First-principles data

We ran LC-ωPBE-D3(BJ)/SMD//B3LYP-D4 on the aqueous cleavage of the Hf-N bond of Hf(NH2)3-NHHf(NH2)3 (a cluster model of a nitrogen-rich nitride of Hf) by H3PO4 (3 further explicit waters, etchant at 1 mol/L, a path on which the metal first binds the new group) (remark: this method missed its lab check; includes the metal's uptake of water; the metal may hold too few waters; forms with a further bridge, which can be much lower, were left out) and found that its G$_{rel}$ of the reactant complex (RC) at 25 °C, with the infinitely separated reactants set to zero is -474.2 kJ/mol, its first transition-state free energy referenced to the reactants at infinite separation (hafnium–oxygen bond formation, 25 °C) is -469.4 kJ/mol, its free-energy difference at 25 °C (first intermediate, with the bond intact and a non-water entering group attached to the metal, minus separated reactants) is -592.5 kJ/mol, its ΔG(separated reactants → TS2) at 25 °C (H transfer) is -550.6 kJ/mol, its ΔG(IM2) relative to isolated reactants (bond unbroken, new metal-bound group other than H₂O, T = 25 °C) is -590.3 kJ/mol and its relative Gibbs energy of the third transition state (Hf-O bond formation, 25 °C, separated reactants = 0) is -572.8 kJ/mol. We ran r2SCAN on r2SCAN+rVV10 geometries on reacted HBr (split into Br (with no bond to the surface) and H (on O)) on hydroxylated α-Al$_{2}$O$_{3}$(0001) (15.3 bridging OH/nm²) (coverage 0.73 per nm²) (remark: other products may be lower) and found that its ΔE$_{vac}$ (adsorbate-covered minus adsorbate-free surface) is 1.23 eV. When Sc substituting for Si at the (111) coherent twin boundary in silicon carbide (SiC) (No. 216) (a rotation twin, charge -1) is calculated with PBEsol on r2SCAN geometries (remark: not checked against measurements), the dopant segregation energy at the site closest to the fault plane, taken from the side of the polar fault with the lower dopant energy, negative values meaning segregation is favored is 0.046 eV and the dopant segregation energy at the most favorable site near the fault, taken from the side of the polar fault with the lower dopant energy, negative values meaning segregation is favored is -0.098 eV. We ran DD-PBE0 on HSE06 geometries on a Co interstitial defect in silicon-I (charge +1, spin 1, about Td symmetry, nucleus: Si with 4 Si at 2.35 to 2.39 Å and 1 Co at 2.43 Å, 2.43 Å from the atom with the most spin, mean of 4 alike) and found that its local spin population from Voronoi analysis is 0.044 electrons. When the second transition state in the aqueous oxidation of the Si-C bond of Si(OSiH3)3-CH3 (a cluster model of a low-k organosilicate) by H2O2 with F⁻ (3 further explicit waters, etchant at 1 mol/L, its parts already together, multistep oxidation; at this point: C-O forms, Si-C breaks, O-O breaks and H transfer) is calculated with ωB97M-V/SMD//B3LYP-D4, the Wiberg bond index of the Si–C bond to the leaving group is 0.53, the central Si atomic charge (IAO) is 1.79 e and the net atomic charge of the leaving C from IAO population analysis is -0.79 e. We ran PBEsol on the crystal surface cut parallel to the (2 $\bar{1}$ 1) plane of ruthenium aluminide (RuAl) (No. 221) (unreconstructed, vicinal to Al-ended (100), third lowest-energy edge termination in PBEsol at midway chemical potentials, whose least coordinated atom is Ru with 8 neighbours, with 1 fewer Al atom per period than the crystal and its terraces would have) (remark: not checked against measurements) and found that its workfunction is 4.63 eV. When the La–H complex (La$_{\mathrm{Hf}}$–H$_{\mathrm{i}}$) in ordered Hf$_{0.5}$Zr$_{0.5}$O$_{2}$ (No. 7) (an ordered alloy, in its lowest form at each charge) is calculated with r²SCAN (remark: not checked against measurements), the lowest diagonal component of the elastic dipole tensor in its principal axes, for charge state -2 and a Fermi level at the valence band edge (positive if it swells the crystal) is 14.8 eV, the intermediate principal value of the force dipole tensor (elastic dipole, positive for dilation of the crystal) in the -2 charge state, E$_{F}$ at the valence band top is 19.4 eV and the maximum eigenvalue of the elastic dipole tensor P$_{ij}$ for q = -2 and E$_{F}$ = E$_{VBM}$ (positive = expansive) is 32.9 eV. We ran ωB97M-V/SMD//B3LYP-D4 on the splitting of the Ge-Ge bond by NH$_{3}$ under aqueous conditions in the Ge(GeH$_{3}$)(OH)$_{2}$-GeH$_{3}$ cluster representing germanium (3 further explicit waters, etchant at 1 mol/L, direct path with no adduct) (remark: this method missed its lab check; ωB97M-V's barriers for Ge and SiGe are far above those from measured etch rates) and found that its Gibbs free energy barrier at 25 °C (largest rise from the reactants or any preceding minimum) is 131.7 kJ/mol, its log10 of the per-bond transition state theory rate in s⁻¹ at 25 °C in 1 M etchant is -10.3 and its Eyring log(k$_{2}$/M⁻¹ s⁻¹) per bond at 25 °C and infinite dilution is -10.3. When the reaction CF3CCHC(CF2)O* → CF2CCHC(CF2)O* + F* on Al-terminated θ-CuAl2(001) is calculated with harmonic transition-state theory on rev-vdW-DF2 (remark: this method missed its lab check on barriers; the barrier may be far too high, as the path may not begin at the reactant's lowest pose), the base-10 logarithm of the forward reaction rate constant in s⁻¹ at 200 °C is 5.9, the base-10 logarithm of the forward reaction rate constant in s⁻¹ at 300 °C is 7.1, the base-10 logarithm of the forward reaction rate constant in s⁻¹ at 400 °C is 7.9 and the common logarithm of the rate constant of the back reaction in s⁻¹ per site, at 300 °C and unit coverages is -4.9. We ran HSE06 (partly with r2SCAN force constants) + T-matrix and Boltzmann transport on an O substitutional on As in ZB gallium arsenide (charge -1, O relaxed off the site, no free-carrier scattering, 1e20 defects/cm³) (remark: the same calculation in r2SCAN missed its lab check on dopants that give free carriers; the defect's scattering is probably a little low; from a small supercell, whose images affect the defect strongly) and found that its LTC at room temperature with the defect modelled solely by changes in interatomic force constants is 14.5 W m-1 K-1. We ran PBE0-D3(BJ)//ωB97X-D3(BJ) on gaseous As(O)H (name: hydridooxoarsenic) (remark: not checked against measurements) and found that its vertical ionisation energy (VIE) is 9.97 eV, its adiabatic ionization potential with rearrangement of the cation is 8.11 eV, its vertical electron affinity is 1.29 eV, its AEA is 1.44 eV and its anion VDE is 1.51 eV. We ran r2SCAN+rVV10 on wurtzite-structure AlN with 4.17% of its cation sites occupied by Sb (stress-free, one quasi-random Al46Sb2N48 cell, single domain) and found that its clamped-ion piezoelectric coefficient e33 is -0.49 C/m2, its e33 − e33^(0), with e33^(0) the clamped-ion term is 1.56 C/m2 and its clamped-ion elastic stiffness C33 is 442 GPa.